transition-state theory on ωB97M-V//r²SCAN+rVV10 run on hydroxylated (101) surface of α-cristobalite SiO2, 4.9 OH nm⁻², all single silanols, reaction O-SiMe3* + NH2 → O-SiMe2(CH2)* + NH3 (hydrogen abstraction by a radical; following O-H* + SiMe3(NMe2) → O-SiMe3* + HNMe2; the grafted Si is bonded to one O of the surface), surface cell area 1.63 nm² (remark: not checked against measurements; depends on whether the radical takes a hydrogen bond) finished: log₁₀ of the rate of crossing the barrier from the gas, per free site, in s⁻¹, at p = 1 Torr and T = 100 °C = -1.9, log₁₀ of the rate of crossing the barrier from the gas, per free site, in s⁻¹, at p = 1 Torr and T = 200 °C = -0.8, log₁₀ of the rate of crossing the barrier from the gas, per free site, in s⁻¹, at p = 1 Torr and T = 300 °C = -0.1, log₁₀ of the rate of crossing the barrier from the gas, per free site, in s⁻¹, at p = 1 Torr and T = 400 °C = 0.5, log₁₀ of the first-order rate constant for reaction from the adsorbed state, in s⁻¹, at 100 °C = 3.7, log₁₀ of the first-order rate constant for reaction from the adsorbed state, in s⁻¹, at 200 °C = 5.7
r2SCAN run on amorphous gallium zinc oxide with an atomic Ga:Zn ratio of 1:1, O atom (bonded to 3 Ga at 1.84 to 1.89 Å), melt-quench model no. 2, without defects (remark: such values missed their lab check; a learned potential made the glass) finished: ¹⁷O NMR quadrupolar coupling parameter C_Q = 6.12 MHz, quadrupole asymmetry parameter η = 0.15
DD-PBE0 on HSE06 geometries run on w-aluminum nitride, Al vacancy defect next to H at an interstitial site, charge +1, spin 3/2, about Cs symmetry, nucleus: Al with 4 N at 1.87 to 1.88 Å, 1.88 Å from the atom with the most spin, mean of 2 alike, the higher in isotropic coupling's size of 2 such (remark: a state with opposed spins is lower; the ground state is unsure) finished: integrated spin magnetization in the atom's Voronoi volume = 0.001 electrons
r2SCAN run on Σ5 (11 7 0)/(13 1 0)[001] asymmetric tilt grain boundary in bcc Mo finished: minimum Mo–Mo separation = 2.46 Å
harmonic transition-state theory on r²SCAN+rVV10//rev-vdW-DF2 run on the reaction HF* → F* + H* on Si/Ti-terminated C54-TiSi2(131) (axes a < b < c) (remark: the same calculation in rev-vdW-DF2 missed its lab check on barriers) finished: log10(kf/s⁻¹) at 200 °C = 13.0, log10(kf/s⁻¹) at 300 °C = 13.0, log10(kf/s⁻¹) at 400 °C = 12.9, log₁₀(k_−1/s⁻¹), reverse step, per site with θ = 1 for each reacting adsorbate, T = 300 °C = 0.4, base-10 logarithm of the reactive sticking coefficient at 300 °C = 0.0
PBEsol run on single Rh adatom at a B-type step on Rh(111) with 50% Mg in the edge row, at every other site (remark: the same calculation in r2SCAN+rVV10 missed its lab check on metal adatoms; the added element's arrangement is assumed; one such structure, met by chance) finished: atomic adsorption energy with respect to the isolated atom, once incorporated into or reconstructing the surface = -6.570 eV
HSE06 run on wurtzite-type AlN with calcium substituted on 12.5% and tin on 12.5% of the cation sites, relaxed lattice parameters and positions (zero stress), one Al36Ca6Sn6N48 SQS, no configurational averaging (remark: the same calculation in r2SCAN+rVV10 missed its lab check) finished: electronic dielectric constant in the basal plane = 4.57, optical dielectric constant along the c-axis = 4.72
ωB97M-V//ωB97X-D3(BJ) run on gas-phase dissociative ionization e⁻ + Htfac → CH3C(O)CHC(CF2)OH⁺ + F + 2 e⁻, parent molecule: trifluoroacetylacetone (enol) finished: reaction threshold energy from thermochemistry at 0 K = 12.89 eV
r2SCAN run on amorphous InGaZnO4, O atom (neighbours Ga at 1.82 Å (which has 4 O), Zn at 1.90 Å (4 O), Zn at 2.05 Å (4 O); 2.6 Å from the defect) at interstitial H (charge -1; as H on metal; nearest metals In at 1.8 Å, In at 1.9 Å, Ga at 3.1 Å, Ga at 3.2 Å and Zn at 3.4 Å) (remark: such values missed their lab check; a learned potential made the glass; usually not the lowest form at this charge; includes a lasting rearrangement of the glass) finished: ¹⁷O NMR quadrupolar coupling parameter C_Q = -3.97 MHz, quadrupole asymmetry parameter η = 0.75
r2SCAN run on amorphous indium zinc oxide with an atomic In:Zn ratio of 1:2, Zn atom (neighbours O at 1.88, 1.90 and 1.97 Å; H at 1.66 Å; nearest metal Zn at 2.77 Å; 1.66 Å from the defect) at interstitial H (charge 0; as H on metal; nearest metals Zn at 1.7 Å, In at 2.2 Å, Zn at 2.3 Å, Zn at 2.7 Å and In at 3.2 Å) (remark: a learned potential made the glass; the structure isn't a minimum in HSE06; the isotropic part lacks core polarization; this form is never the stable one in HSE06) finished: A_iso(⁶⁷Zn) = -55.2 MHz, ⁶⁷Zn hyperfine coupling Axx (smallest-magnitude principal value) = -31.6 MHz, ⁶⁷Zn hyperfine tensor eigenvalue of second-largest magnitude = -59.5 MHz, principal value of A(⁶⁷Zn) with the largest magnitude = -74.4 MHz
LAK on r²SCAN geometries run on non-crystalline In–Ga–Zn oxide with [In]:[Ga]:[Zn] = 3:1:2, O atom (bonded to 2 In and 1 Zn; 3.07 Å from the defect) at an O vacancy (charge 0; the missing O was bonded to 1 In and 3 Zn; nearest metals In at 1.7 Å, Zn at 2.0 Å, Zn at 2.3 Å, Zn at 2.5 Å and Zn at 3.4 Å) (remark: such values missed their lab check; a learned potential made the glass; it may ionize in a larger cell) finished: ¹⁷O NMR quadrupolar coupling parameter C_Q = 4.79 MHz
rev-vdW-DF2 run on solid Ga(NMe3)H3, molecular crystal, space group R3 (remark: this method missed its lab check on differences between like compounds; probably too high, as the crystal has no thermal expansion or disorder) finished: S_gas − S_solid at 298 K and 1 bar = 165 J/(mol K)
r²SCAN+rVV10 run on tricarbonyl(1,3-cyclohexadiene)ruthenium adsorbed on bare TiN(100), intact molecule, surface coverage 0.86 nm^-2 finished: shortest O(adsorbate)-Ti(surface) bond length = 2.13 Å, shortest C(adsorbate)-Ti(surface) bond length = 2.15 Å, largest Δr(Ru–C) upon adsorption = 0.127 Å, largest Δr(C–O) upon adsorption = 0.085 Å
rev-vdW-DF2//r²SCAN+rVV10 run on bare Cu(111), reaction [C4H9S]* + SiH3(NiPr2) → NiPr2* + [C4H9S]SiH3 (SiH3(NiPr2) = (diisopropylamino)silane) at a full inhibitor layer of butanethiol (bound by BuSH → C4H9S* + ½ H2; 6.1 per nm²), 1.48 nm² cell (remark: not checked against measurements; a surface atom is drawn up, over an unknown barrier; an inhibitor lifts off the surface, over an unknown barrier; from a constrained structure, not a true saddle) finished: apparent barrier (transition state vs. separated reactants) = 3.04 eV, activation energy from the adsorbed state = 3.39 eV
ωB97M-V//r²SCAN+rVV10 run on H-covered 4H-SiC(000-1) with bilayer steps, apart from the reacting sites, reaction H(g) + CH3* → CH4(g) (abstraction by a radical) at a surface Si atom at a step's edge, H on an adjacent Si, 2.62 nm² surface cell (remark: not checked against measurements) finished: energy of the separated products relative to the separated reactants = -0.89 eV
PBEsol run on β-Si3N4(0001) with 6.0 NH2 and 6.0 NH per nm², band of the less bonded N-H stretch of hydrogen-bonded NH2 bonded to Mo and Si (one mode per cell) at the reacting site after the step Mo(CO)6 → Mo(CO)5* + CO, 1.5 nm² cell (remark: not checked against measurements; the product may have lower forms) finished: per-cell infrared absorption intensity for light polarized normal to the surface = 7.4 km/mol